Compound; Symmetry; Case; Method; Result
Ba3Pt4In4; Immm; (100) surface, ending in Ba3Pt4In4 over Ba3Pt4In4; DFT-r2SCAN; outward displacement of the outermost In atoms relative to the slab centre 0.02 Å
Ti8S3; No. 12; (001) facet, terminated by S (out of Ti2S), with Ti beneath and, on the other side, terminated by 2 Ti (out of Ti2S), with S beneath; DFT-r2SCAN; "mean surface excess energy per unit area 1.65 J/m²; azimuthally averaged mean surface stress (tensile > 0) 0.4 N/m"
In2MoO6; No. 136; N_O, 8j site at (0.31, 0.31, 0.35), most favorable growth conditions for the defect; r²SCAN with HSE06 band edges; "formation energy at the VBM for charge state +3 -1.56 eV; formation energy at the VBM for charge state 0 3.36 eV; formation energy at the VBM for charge state -1 4.69 eV"
YMnGe; Pnma; (001) surface, ending in half a plane of Mn over half a plane of Mn and Ge; DFT-r2SCAN; outward displacement of the outermost Mn atoms relative to the slab centre -0.25 Å